First-principles data

## gas-phase dissociative electron attachment e⁻ + GeMe2(OMe)2 → GeMe2(OMe)⁻ + OCH3
r2SCAN-D4//ωB97X-D3(BJ) results
remark: not checked against measurements
thermochemical threshold at 0 K: 2.32 eV

## fluorinated monoclinic HfO2(001), with 7.6 bridging F per nm², recoil ejection of Hf from the surface, kick along the outward normal to the Hf atom, which has 4 Hf-O and 2 Hf-F bonds to the surface and lies 1.13 Å below the highest atom, 1.06 nm² cell at 0 K
r2SCAN molecular dynamics results
remark: not checked against measurements; may be off, as the trajectory didn't conserve energy well
outward translational energy of desorbed HfF₂O (estimated, 17.35 eV recoil): 0.76 eV

## freestanding (101)-oriented tetragonal HfO₂ (P42/nmc) thin film with a thickness of 6 cation layers, indexed on a 3.6 × 3.6 × 5.2 Å cell, bare, doped with 1 Nb for Hf and 1 N for O per 45 Å² cell, dopants in the outermost cation layer
one-shot HSE06 on r2SCAN+rVV10 orbitals and geometries results
remark: not checked against measurements; the doped film is only metastable; the k-mesh can miss a band edge
ionization potential (IP) at the face nearest the dopants: 7.53 eV
ionization energy at the surface far from the dopants: 7.62 eV
E_vac − E_CBM at the surface near the dopants: 2.21 eV
electron affinity of the far surface: 2.29 eV
theoretical band gap (counting any surface states): 5.3 eV

## O on Se's site beside O on Se's site in the same plane in free-standing monolayer 2H-WSe2
rev-vdW-DF2 results
remark: not checked against measurements
formation enthalpy of the neutral defect with respect to O₂(g) and Se(s): -3.62 eV

## interstitial Si in amorphous Ti₄₂C₁₇N₄₁, starting positions at the largest voids, after relaxation, mean over sites
r²SCAN results
remark: a learned potential made the glass
Bader charge of Si at its equilibrium site: 2.35 e
Bader atomic volume of Si in the relaxed resting position: 7.0 Å³
Si magmom, relaxed site: 0.0 μB
nearest-neighbour distance from Si at its equilibrium position: 1.76 angstrom

## rhodium ditelluride (RhTe₂) (space group Pa-3), r2SCAN-optimized geometry
GGA-PBEsol results
Fermi velocity averaged over the Fermi surface: 4.60 ×10⁵ m/s

## an isolated pair of neutral Ga and Br atoms, lowest electronic state found, positive if the Br end is positive
scalar-relativistic r2SCAN results
dipole moment with the atoms 2 Å apart: 0.05 D

## monoclinic (P21/c) ZrO2 with Y on 3.12% of the cation sites and Nb on 3.12% of the cation sites, stress-free, one quasi-random Zr30YNbO64 cell
HSE results
remark: not checked against measurements
short lattice constant of the pseudocubic cell: 5.154 angstrom
intermediate pseudocubic lattice parameter: 5.198 angstrom
longest pseudocubic lattice constant: 5.328 angstrom